monoclinic La2MgNiO6 in C2/m by r2SCAN+U -> computed bandgap 1.63 eV
WO3 in P6 by r2SCAN meta-GGA -> bulk modulus B 132 GPa; vs experimental value: WO3 (P21/c): bulk modulus = 27 GPa